{"formula": "MnNi6Ge4Si2", "sg": "#191", "xc": "GGA-PBE", "net spin moment [μB/atom]": 0.00}
{"formula": "KCrBr3", "sg": "#9", "xc": "r2SCAN+U+rVV10", "net spin moment [μB/atom]": 0.00}
{"formula": "Cs2Si2S5", "sg": "I-42m", "xc": "HSEsol", "net spin moment [μB/atom]": 0.00}
{"formula": "yttrium triiodide (YI3)", "sg": "#148", "xc": "r2SCAN+rVV10", "net spin moment [μB/atom]": 0.00}
{"formula": "EuZnSn", "sg": "#194", "xc": "r²SCAN", "net spin moment [μB/atom]": 2.34}
{"formula": "La6Ru3I2", "sg": "#12", "xc": "r²SCAN", "net spin moment [μB/atom]": 0.00}
{"formula": "VMo2C2", "sg": "Pbcn", "xc": "r²SCAN", "net spin moment [μB/atom]": 0.00}
{"formula": "palladium(IV) fluoride (PdF4)", "sg": "#109", "xc": "r2SCAN+rVV10", "net spin moment [μB/atom]": 0.00}
{"formula": "RbOH·2H2O", "sg": "P42mc", "xc": "r2SCAN+rVV10", "net spin moment [μB/atom]": 0.00}
{"formula": "CePt2", "sg": "#227", "xc": "GGA-PBE", "net spin moment [μB/atom]": 0.27}
{"formula": "(SOCl2)(PO2Cl3)", "sg": "#8", "xc": "r2SCAN+D4", "net spin moment [μB/atom]": 0.00}
{"formula": "Sc3Co4Al", "sg": "#123", "xc": "r²SCAN", "net spin moment [μB/atom]": 0.00}
{"formula": "Rb2Ag2SiTe4", "sg": "#72", "xc": "r2SCAN+rVV10", "net spin moment [μB/atom]": 0.00}
{"formula": "Nb2Mo2Fe3", "sg": "#191", "xc": "GGA-PBE", "net spin moment [μB/atom]": 0.00}
{"formula": "GdPdZnGa3", "sg": "#63", "xc": "r2SCAN+rVV10", "net spin moment [μB/atom]": 0.00}
{"formula": "lutetium orthoniobate (LuNbO4)", "sg": "#13", "xc": "r2SCANh", "net spin moment [μB/atom]": 0.00}